Calculations on a surface Mo atom (bonded to O and 10 Mo, and to C and Ru of the adsorbate; 1.2 Å below the adsorbate-free surface's top heavy atom; one of 2 alike) beside reacted tricarbonyl(2,3-dimethylbutadiene)ruthenium (split into C8H10O2Ru (on Mo and O) and CO (on Mo)) on Mo(110) with half a monolayer of O adsorbed at three-fold hollows in a (2×1) pattern (coverage 0.89 × 10¹⁴ cm⁻²) with r2SCAN+rVV10 (remark: other products may be lower) yield an internuclear distance of the molybdenum-oxygen bond of 2.20 Å, a min. Mo-Mo bond distance of 2.63 Å, a maximum bond distance r_max(Mo–Mo) of 3.18 Å, a r(Mo_surf–C_ads) of 2.05 Å and a r(Mo_surf–Ru_ads) of 2.66 Å.